According to PET-OMAD-S (machine-learned potential), Zr₂Ir₂BiSb (space group P4̄m2) has a lowest q = 0 optical phonon frequency ν_opt (minus sign if imaginary) of 85.41 cm⁻¹.